Simulation summary

With PBE+D3, we obtain for a sheet of BiSbI6 (R3) (3 layers) an ionization potential (IP) of 6.11 eV.
Calculations on the cubic MoC (110) surface (F-43m) (4.9 Å film) with DFT-PBEsol yield a surface energy γ of 1.99 J/m^2.
With DFT-PBE, we obtain for tetragonal Hf2SnSiO8 (I-4m2) a formation energy of -2.75 eV atom⁻¹.
With DFT (r2SCAN), we obtain for tetragonal Mg8O7N (P4/mmm) (far pair) a minimum distance between the two nitrogen atoms of 4.228 Å.
Calculations on orthorhombic Fe4PtNi3 (Cmmm) with DFT-PBE yield an electronic DOS in a window of about ±0.4 eV centered on the Fermi energy of 0.757 states/eV per atom, a spin polarization ratio near the Fermi energy of -43.97 % and a highest spin moment of any atom of 2.733 μ_B.
Calculations on cubic ordered CdSe0.25S0.75 (P-43m) with DFT (r2SCAN) yield a transverse acoustic velocity v_T in polycrystalline form of 1.832 km s⁻¹ and a θ_D from the mean sound velocity of 206.9 K.
With DFT-PBEsol, we obtain for the rhombohedral HfTaSi2 (11-20) surface (R-3m) (7.3 Å film) an electronic DOS in a window of about ±0.2 eV centered on the Fermi energy of 0.539 states/eV per atom.
Calculations on substitutional Te on the I site (TeI) (site 1 of 6) in monoclinic AgCu5I6 (Pm) (8.33% Te) with DFT-PBE yield a unit cell dimension a of 7.566 Å, a cell length b of 4.340 Å, a c lattice constant of 10.79 Å, an avg. dopant–NN distance (4 neighbors) of 2.551 Å and a relative variation of the volume per atom of -0.641 %.
With rev-vdW-DF2, we obtain for monoclinic Si3GeP4Br4 (C2) a mixing enthalpy with respect to Ima2 SiPBr and Ima2 GePBr of -11.73 meV atom⁻¹.
With MS2, we obtain for the hexagonal Cu2SnBi (11-20) surface (P-6m2) (6.4 Å film) (remark: doubtful) an electronic DOS in a window of about ±0.2 eV centered on the Fermi energy of 0.441 states/eV per atom.
Calculations on a two-dimensional structure of monoclinic SnGeSeTe (P2_1/m) (4 layers) with DFT (LDA) yield an ionization potential (IP) of 4.90 eV.
With DFT (LDA), we obtain for a neutral As-site vacancy (VAs) (7-fold site) in orthorhombic ZrAs2 (Pnma) (24-atom cell, As-rich) a defect formation enthalpy ΔH_f of 2.67 eV.
With DFT-PBE, we obtain for the (010) surface of Ta5NbC6 (C2/m) (14.3 Å film) an electronic DOS in a window of about ±0.2 eV centered on the Fermi energy of 0.386 states/eV per atom.
With AM05, we obtain for Ba2NaAgCu2O4 (P-1) (remark: doubtful: it includes the strain energy of another functional's geometry) a mixing enthalpy with respect to C2/c BaAgCuO2 and C2/c BaNaCuO2 of -13.10 meV atom⁻¹.
With vdW-DF-cx, we obtain for a neutral N-site vacancy (VN) (site 4 of 6) in trigonal Sc3In2AlN6 (P3m1) (36-atom cell, from the pure elements) (remark: doubtful: it includes the strain energy of another functional's geometry) a defect formation enthalpy ΔH_f of 4.59 eV.
Calculations on the (101) surface of tetragonal ZrOS (P4/nmm) (9.3 Å film) with DFT-PBEsol yield a calculated E_g of 1.26 eV.
Calculations on the hexagonal Li3P (10-10) surface (7.3 Å film) with DFT-PBE yield a calculated minimum vertical band gap of 0.485 eV.
Calculations on orthorhombic Pd2Pt4Ge3 (Amm2) with DFT (LDA) yield an electronic DOS in a window of about ±0.4 eV centered on the Fermi energy of 0.227 states/eV per atom and a mixing enthalpy with respect to P-62m Pd2Ge and P-62m Pt2Ge of 1.013 meV atom⁻¹.
Calculations on a neutral Zn vacancy in chalcopyrite ZnGeAs2 (I-42d) (32-atom cell, from the pure elements) with DFT-PBE yield a defect formation enthalpy ΔH_f of 2.02 eV.
With PW91, we obtain for tetragonal PtAu (P4/mmm) a bulk elastic modulus of 178 GPa.
Calculations on the chalcopyrite CuAlTe2 (110) surface (6.4 Å film) with DFT-PBE yield an electron affinity (EA) of 4.67 eV.
Calculations on orthorhombic Ag3Cu3In2 (Pmm2) with PBE+D3 yield an electronic DOS in a window of about ±0.4 eV centered on the Fermi energy of 0.268 states/eV per atom.
With MS2, we obtain for the orthorhombic HfSnO4 (100) surface (Cmmm) (10.2 Å film) (remark: doubtful: it includes the strain energy of another functional's geometry) a surface energy γ of 1.21 J/m^2.
Calculations on substitutional Sr on the Y site (SrY) in CaCu5-type YNi5 (1 in 6) with MACE-MPA-0 (machine-learned potential) yield a substitutional energy of 1.82 eV.